Computed values

YMgGaGe2 in P3m1 by r²SCAN => interband ε2 (3 eV) 22, interband ε2 (5 eV) 9.6
tetragonal MgRh2Sc3 in P4/mmm by r²SCAN => interband ε2 (3 eV) 8.3, interband ε2 (5 eV) 9.3